Simulation summary

PBEsol on r2SCAN+rVV10 geometries gives a freestanding ZrO<sub>2</sub> membrane with (-101) faces and 8 cation layers, derived from the monoclinic P21/c polymorph (at +1.5% biaxial strain, bare) (remark: not checked against measurements) a γ<sub>surf</sub> (mean of both faces, relative to the equally strained crystal) of 1.3 J m⁻², a ΔE vs. unstrained bulk m-phase (P21/c) of 384.5 meV per cation, an energy of the equally strained parent crystal relative to the unstrained bulk monoclinic (P21/c) phase of 25.7 meV per cation and a magnitude of the vacuum-level offset between the two faces of 0.00 eV.
r2SCAN+rVV10 gives a free-standing (-201) film of 6 cation layers cut from β (C2/m) Ga2O3 (indexed on a 12.2 × 3.0 × 5.8 Å cell, at -2% biaxial strain, bare) (remark: not checked against measurements) a γ<sub>surf</sub> (mean of both faces, relative to the equally strained crystal) of 1.4 J m⁻², an energy relative to the bulk β (C2/m) phase without strain of 345.7 meV per cation, an energy of the equally strained crystal that it was cut from relative to the bulk β (C2/m) phase without strain of 21.3 meV per cation and a magnitude of the vacuum-level offset between the two faces of 0.00 eV.
LDA on r2SCAN+rVV10 geometries predicts that a freestanding Hf<sub>0.5</sub>Zr<sub>0.5</sub>O<sub>2</sub> membrane with (100) faces and 6 cation layers, derived from the polar oIII polymorph (Pca2_1) (polar axis c, Hf and Zr in alternate planes, with 1 × (O replaced by 2 F) on each face per 26 Å² cell) (remark: not checked against measurements) has a γ<sub>surf</sub> (mean of both faces, relative to the crystal and free HF and H2O at 0 K) of 0.0 J m⁻², a ΔE vs. bulk m-phase (P21/c) and free HF and H<sub>2</sub>O at 0 K of 54.7 meV per cation, a relative energy of the parent bulk polymorph, referenced to bulk monoclinic P21/c of 43.3 meV per cation, a substitution energy per O replaced with 2 F, relative to the clean slab, with HF as reactant and H<sub>2</sub>O as by-product (negative if exothermic) of -2.832 eV and a vacuum level step across the film (positive-polarization side minus negative-polarization side) of -0.17 eV.
PBEsol on r2SCAN+rVV10 geometries gives a freestanding (11-20)-oriented film of wurtzite ZnO (P63mc, 10 cation layers thick) (with 1 × (O added as a peroxide) on each face per 29 Å² cell) (remark: not checked against measurements) a γ<sub>surf</sub> (mean of both faces, relative to the crystal and free O2 at 0 K) of 1.5 J m⁻², an energy with respect to bulk wurtzite (P63mc) and gas-phase O<sub>2</sub> at 0 K of 276.4 meV per cation, an adsorption energy per O atom as peroxide, relative to the bare film and O<sub>2</sub> (negative if favorable) of 0.863 eV and a magnitude of the vacuum-level offset between the two faces of 0.00 eV.
LDA on r2SCAN+rVV10 geometries gives a substrate-free HfO<sub>2</sub> film 7 cation layers thick, cut parallel to the (011) plane of the non-polar Pbcn crystal (indexed on a 4.9 × 5.7 × 5.2 Å cell, bare) (remark: not checked against measurements) a γ<sub>surf</sub> (mean of both faces) of 1.9 J m⁻², a relative energy ΔE referenced to monoclinic P21/c bulk of 816.1 meV per cation, a relative energy of the parent bulk polymorph, referenced to bulk monoclinic P21/c of 184.9 meV per cation and a magnitude of the vacuum-level offset between the two faces of 0.00 eV.
r2SCAN+rVV10 predicts that a freestanding anatase-phase (I41/amd) TiO<sub>2</sub> nanosheet with (001) faces and 6 cation layers (2×2 cell, with 3 × (O replaced by NH) on each face per 57 Å² cell) (remark: not checked against measurements) has a γ<sub>surf</sub> (mean of both faces, relative to the crystal and free NH3 and H2O at 0 K) of 2.0 J m⁻² and an energy per O-to-NH exchange on the clean film by reaction with NH<sub>3</sub> and loss of H<sub>2</sub>O (products minus reactants) of 0.807 eV.
PBEsol on r2SCAN+rVV10 geometries predicts that a free-standing (10-10) film of 6 cation layers cut from wurtzite (P63mc) GaN (2×1 cell, with 3 HF taken up on each face per 33 Å² cell) (remark: not checked against measurements) has a γ<sub>surf</sub> (mean of both faces, relative to the crystal and free HF at 0 K) of -1.0 J m⁻², an energy with respect to bulk wurtzite (P63mc) and gas-phase HF at 0 K of -164.2 meV per cation and a [E(slab + n HF) − E(bare slab) − n E(HF)]/n of -1.874 eV.
r2SCAN+rVV10 gives a freestanding corundum-type Al<sub>2</sub>O<sub>3</sub> (α phase, R-3c) nanosheet with (10-10) faces and a thickness of 12 cation layers (indexed on a 4.8 × 4.8 × 13.0 Å cell, with 3 × (O replaced by 2 F) on each face per 62 Å² cell) (remark: not checked against measurements) a γ<sub>surf</sub> (mean of both faces, relative to the crystal and free HF and H2O at 0 K) of 0.6 J m⁻², an energy relative to the bulk α (corundum, R-3c) phase and free HF and H2O at 0 K of 93.7 meV per cation, a substitution energy per O replaced with 2 F, relative to the clean slab, with HF as reactant and H<sub>2</sub>O as by-product (negative if exothermic) of -2.657 eV and a magnitude of the vacuum-level offset between the two faces of 0.01 eV.